| Formula | Space group | Case | Theory | Remark | Result | experimental value |
|---|---|---|---|---|---|---|
| HfGeSiO6 | #3 | - | rSCAN | - | average electron effective mass 0.61 m_e | - |
| NaCuVO4 | Cmcm | - | rev-vdW-DF2 | doubtful: it includes the strain energy of another functional's geometry | ΔEf -1.87 eV atom⁻¹ | - |
| rock-salt indium arsenide | #225 | - | DFT-PBEsol | - | volumetric mass density 6.976 g/cm3; mean nearest-neighbor separation 2.827 angstrom; cell parameter a 5.653 angstrom; average nearest-neighbor distance at the 6-coordinate As site 2.827 angstrom | InAs (F-43m): density = 5.67 g/cm³ |
| ScN | P63mc | on the lattice of InN | hybrid DFT (HSE06) | - | computed direct gap Eg,dir 4.138 eV | unstrained ScN (rock-salt, Fm-3m): smallest direct gap = 2.1 eV |